Simulation summary

Task: estimate the DFT-r2SCAN result for a suspended (001)-oriented film, 0.57 nm in thickness, of tetragonal TaP (space group I4_1md, no. 109) (asymmetric slab of 4 atomic layers, ordered H adlayer (9 atoms/nm²) on the Ta-terminated top surface) (remark: the relaxation wasn't fully converged; magnetic here, unlike the bulk, perhaps spuriously; functionals differ widely on its moments).
Answer: maximum atomic magnetic moment 0.27 μB, algebraically smallest magnetic moment on any atom (largest moment defined as positive) -0.01 μB and Σμ_i over all atoms in the 5-atom cell 0.34 μB

Task: estimate the DFT-r2SCAN result for cleavage along the (100) plane of cubic Ni3Si (space group Pm-3m, no. 221) (AuCu₃-type structure, d = 1.73 Å at the cleavage plane, terminations Ni–Si and Ni) (remark: r2SCAN probably overstates the clean faces' magnetism).
Answer: maximum local magnetic moment at a rigid opening of 0.6 Å 0.16 μB, maximum local magnetic moment at a rigid opening of 0.8 Å 0.20 μB, maximum local magnetic moment at a rigid opening of 1.05 Å 0.25 μB, maximum local magnetic moment at a rigid opening of 1.4 Å 0.40 μB, maximum local magnetic moment at a rigid opening of 1.9 Å 0.49 μB and maximum local magnetic moment at a rigid opening of 2.6 Å 0.49 μB